DFT results

When a surface C atom (bonded to 3 H, and to Cl of the adsorbate; 0.5 Å above the adsorbate-free surface's top heavy atom) beside reacted AlCl3 (split into AlCl2 (on O) and CH3Cl (with CH3 from the slab, with no bond to the surface)) on (101) surface of α-cristobalite SiO₂ with OCH₃ at a coverage of 4.9 nm⁻² (adsorbed at a surface density of 0.61 × 10¹⁴ per cm²) is calculated with r2SCAN on r2SCAN+rVV10 geometries (remark: other products may be lower), the initial-state Bader charge of C (no core hole) is 0.09 e and the Q_Bader of C (final state, incl. core-hole charge) is -0.88 e.

We ran r2SCAN on r2SCAN+rVV10 geometries on a C atom (bonded to 3 H and N; one of 4 alike) of intact adsorbed W(NtBu)2(NMe2)2 on bare β-Si3N4(0001) (coverage 0.67 per nm²) (remark: the surface is metastable, as it has a lower form; partly dissociated, with a bond stretched by over 18%) and found that its initial-state Bader charge of C (no core hole) is 0.32 e, its Q_Bader of C (final state, incl. core-hole charge) is -0.78 e, its number of electrons gained by the adsorbate on core-hole formation from Bader analysis, which overestimates the charge transfer is 0.16 and its range of initial-state C 1s core-level shifts among like atoms (max − min) is 0.60 eV.